1. Co4Fe4NiPt (Amm2), at 5 GPa: v2-sregTM density of electronic states g(E) within roughly 0.2 eV on either side of the Fermi level 0.822 states/eV per atom, spin polarization near the Fermi level -51.58 %, maximum local spin moment 2.715 Bohr magnetons